- TaGe [Cmmm]: PW91 density of states within about 0.4 eV of the Fermi level 0.871 states/eV per atom